Simulation summary

Crystal, Symmetry, System, Functional, Remark, Formation energy [eV/atom], experiment
AgMg2, P6_3/mmc, -, DFT (LDA), -, 0.17, -
CuO2Sn, P4mm, "free-standing 2D crystal, 1 ML", PBE+D3(BJ), -, -0.73, -
pyrite FeSe2, -, -, DFT (r2SCAN), doubtful: it includes the strain energy of another functional's geometry, -0.25, "FeSe2 (phase not stated): formation enthalpy = -108.7 kJ/mol (298.15 K, derived from measured decomposition enthalpy at 857 K, decomposition calorimetry)"
GeInO7ScSi, P1, -, TPSS, doubtful: it includes the strain energy of another functional's geometry, -2.46, -
AsF6KRb2, Fm-3m, -, PBEsol+D3(BJ), doubtful: it includes the strain energy of another functional's geometry, -2.58, -
C3HfTi2, Immm, -, SCAN, doubtful: it includes the strain energy of another functional's geometry, -1.01, -
Rh2Th, P6_3/mmc, -, DFT (PBEsol), -, -0.77, -
GeSiS4, I-4, -, DFT (r2SCAN), -, -0.59, -
SSeSi, I2_12_12_1, -, SevenNet-l3i5+D3(BJ) (machine-learned potential), -, -0.58, -
HfPd12Th3, P-3m1, -, DFT (r2SCAN), -, -0.93, -
AgF2Na, Pm, -, DFT (PBE), doubtful: it includes the strain energy of another functional's geometry, -1.80, -
C4Ta3W, Pm-3m, -, DFT (PBEsol), -, -0.45, -
K2NbO6Ta, P4/mmm, -, DFT (PBEsol), -, -2.70, -
C3MoSi2, P3m1, -, DFT (r2SCAN), -, -0.04, -
GeLaO8SiTa, I-4m2, -, DFT (PBEsol), -, -2.59, -
ClF3Sr2, R3m, -, DFT (PBE), -, -3.53, -